Computed values

WMgRbN3 (Cmcm) | r²SCAN+rVV10 | atomic volume: 14.0 Å³/atom
MnMg2N2 (Immm) | r²SCAN+rVV10 | computed energy gap: 0.05 eV